Computed values

formula; symmetry; system; functional; remark; net spin moment [Bohr magnetons per atom]; measured
cubic Co₃NiRu₄; Im3̄m, no. 229; using the Co₃NiMn₄ cell parameters; DFT (PBEsol); -; 0.54; -
orthorhombic MnWB₄; Immm, no. 71; -; AM05+SOC; -; 0.48; -
orthorhombic NiPt₃Co₄; C222, no. 21; -; DFT (LDA); -; 1.07; -
trigonal EuLaPt₂Zn₂; P3̄m1, no. 164; -; PBEsol+U; -; 1.21; -
tetragonal Sr₂CrTaO₆; I4/m, no. 87; -; DFT (PBEsol); not the ground state; 0.30; -
hexagonal CrCoGe; P6₃/mmc, no. 194; -; HISS; doubtful: it relaxed to a cell whose proportions differ from the given one's by over 8%; 1.62; -
trigonal Cr₂SiMoC₄; P3m1, no. 156; -; DFT (LDA); -; 0.47; -
L21 ZrNi₂Sn; -; using the NbNi₂Sn cell parameters; LAK; -; 0.00; -
orthorhombic CrGa; Cmcm, no. 63; -; DFT (PBEsol); -; 0.41; -
trigonal VMoSSe₃; P3m1, no. 156; -; r2SCAN+rVV10; -; 0.16; -
rhombohedral YCrF₆; R3̄, no. 148; (0001) plane strained biaxially by -3%; HLE17; -; 0.38; -
cubic Fe₃Rh; Pm3̄m, no. 221; -; DFT (PBEsol); not the ground state; 0.79; Fe0.75Rh0.25 (alloy): saturation moment per atom = 2.39 μB (0 K)